ZrCuSn (P-6m2, #187) by SevenNet-0 (machine-learned potential) => polycrystalline shear modulus in the Voigt-Reuss-Hill approximation 25.25 GPa, Hill-averaged Young's modulus 70.52 GPa, elastic tensor component C11 155.7 GPa, elastic tensor component C12 117.0 GPa, elastic tensor component C13 96.89 GPa, elastic tensor component C33 116.8 GPa
Li2LaBiSe4 (P2/m) by r²SCAN => mean atomic volume 25.2 Å^3/atom
TaRhNi2 (I4/mmm) by rMS-RPBEl => mean atomic volume 12.9 Å^3/atom
AlBN2 (Pc, #7), uniaxial strain ∥ [001]: +1% by rev-vdW-DF2 => mean atomic volume 9.1 Å^3/atom